Calculated properties

According to DFT-r2SCAN, a substitutional As impurity at the O site (As_O) in pyrite-type RuO2 (1 of 16 replaced) has a density of states N(E) averaged over approximately E_F ± 0.4 eV of 0.563 states/eV per atom.
At the DFT-HSE06 level, trigonal ScAl2Si2 (P-3m1) shows a density of states N(E) averaged over approximately E_F ± 0.4 eV of 0.273 states/eV per atom.
At the TPSS level, La2Sb (P4/nmm) shows a density of states N(E) averaged over approximately E_F ± 0.4 eV of 1.177 states/eV per atom.
According to r2SCAN+D3(BJ), a substitutional Ta impurity at the Pd site (Ta_Pd) in tetragonal TiPd2 (I4/mmm) (1 of 18 replaced) has a density of states N(E) averaged over approximately E_F ± 0.4 eV of 0.659 states/eV per atom.
According to HISS, a neutral Zn vacancy (V_Zn) in monoclinic Sr2ZnGa2 (C2/m) (30-atom supercell) has a density of states N(E) averaged over approximately E_F ± 0.4 eV of 0.476 states/eV per atom.
According to vdW-DF3-opt1, a substitutional Hf impurity at the Zr site (Hf_Zr) in monoclinic Zr4Nb2C3N3 (C2/m) (1 of 12 replaced) has a density of states N(E) averaged over approximately E_F ± 0.4 eV of 0.266 states/eV per atom.
At the DFT-PBEsol level, a substitutional In impurity at the Zn site (In_Zn) (site 3 of 3) in tetragonal MgCu4Zn3 (P4/mmm) (1 of 12 replaced) shows a density of states N(E) averaged over approximately E_F ± 0.4 eV of 0.256 states/eV per atom.
At the DFT-HSE06 level, a neutral Ga antisite on the Fe site (Ga_Fe) in tetragonal Y3Fe4Ga4 (I-42m) (33-atom supercell) shows a density of states N(E) averaged over approximately E_F ± 0.4 eV of 0.319 states/eV per atom, a spin polarization around the Fermi energy of -14.62 % and a highest spin magnetic moment among all atomic sites of 2.999 μB.